Computed values

| crystal | space group | system | theory | remark | vacuum work function [eV] | lab value |
|---|---|---|---|---|---|---|
| IrZn₂Ge | - | (0001)-oriented film, ca. 8 Å thick, in the ordered crystal's own setting, outermost Zn sites occupied by Hg | GGA-PBEsol | - | 5.2 | - |
| Sr2NbO4 | I4/mmm | (100) surface, 6.0 Å film | HSEsol | - | 2.1 | - |
| B2 LaTl(110) | - | film thickness 5.5 Å | r2SCAN+SOC | - | 3.0 | - |
| Sr₂PdGe₂(010) | No. 12 | film thickness 6.6 Å | DFT-LDA | - | 3.0 | - |
| Zr4CoPt | I422 | (100) surface, 6.5 Å film | r²SCAN | - | 3.0 | - |
| CaRhP(001) | No. 198 | film thickness 9.2 Å | r²SCAN | - | 3.8 | - |
| IrNiSi(001) | No. 129 | film thickness 11.9 Å | r2SCAN+rVV10 | - | 5.3 | - |
| Nb₄VC₅(110) | No. 12 | film thickness 11.8 Å | r2SCAN+SOC | - | 3.5 | - |
| ZrMnPt2 | I4/mmm | (100) surface, 10.0 Å film | HSE | - | 4.1 | - |
| Au₄GaSnSb₂(100) | No. 139 | film thickness 8.4 Å | HSE | - | 4.4 | - |
| Sc₄RuZn(110) | No. 123 | film thickness 9.1 Å | HSE | - | 3.7 | - |
| IrSn₂ | - | (311)-oriented film, t ≈ 8 Å, outermost Sn atoms replaced with Ga | GGA-PBEsol | - | 4.6 | - |
| fcc iridium(311) | - | film thickness 6.9 Å | r²SCAN | - | 5.3 | Ir (fcc, Fm-3m): work function = 5.27 eV (298 K) |
| TiFe₂Al(110) | No. 225 | film thickness 8.1 Å | GGA-PBEsol | - | 4.7 | - |
| Cu₅Al₂(0001) | No. 166 | film thickness 14.3 Å | r²SCAN | - | 4.9 | - |
| Sc6RhAs2 | P-62m | (10-10) surface, 19.0 Å film | optB86b-vdW | - | 3.2 | - |
| Ca4IrCu | C2/c | (001) surface, 8.0 Å film | HISS | - | 2.7 | - |
| HfPtSe₃Te | No. 8 | two-dimensional (2D) nanosheet, layer number N = 1 | DFT-LDA | doubtful | 4.9 | - |
| NbGe | - | (001)-oriented film, t ≈ 10 Å, outermost Nb atoms replaced with Ta | GGA-PBEsol | - | 4.2 | - |
| La₈AgCu₂(110) | No. 12 | film thickness 9.9 Å | HSE | - | 2.6 | - |
| EuIn₄ | - | (110)-oriented film, t ≈ 9 Å, outermost In atoms replaced with Sn | r²SCAN | - | 3.8 | - |
| In₂Sn₅(100) | No. 71 | film thickness 8.4 Å | GAM | - | 3.9 | - |
| Ba8AuIn2 | C2/m | (001) surface, 7.6 Å film | HSE | - | 2.5 | - |
| NiAu₅ | - | (100)-oriented film, t_film ≈ 13 Å, surface ∥ parent {100}_tet | HSE | doubtful | 5.0 | - |